Crystal  System  Method  Remark  Log10 of the uptake rate on H-terminated Si over that on SiO2 (400 °C)  Log10 of the uptake rate on H-terminated Si over that on SiO2 (500 °C)  Log10 of the uptake rate on H-terminated Si over that on SiO2 (600 °C)
Si(100)-(2×1) surface with two H per dimer (one on each atom) versus an amorphous SiO₂ surface with 4.1 OH sites per nm²  initial uptake of Si3H8 with no inhibitor, under 10 Pa of precursor  transition-state theory on HSE06-D3(BJ)//r²SCAN+rVV10 (no better than guessing on published processes)  r2SCAN+rVV10 missed its lab check on sticking probabilities; first steps on ideal surfaces, not a film's selectivity; one patch of a glass that a learned potential made; the slab has a lower form; this approach missed its lab check on selectivity  -4.7  -3.9  -3.3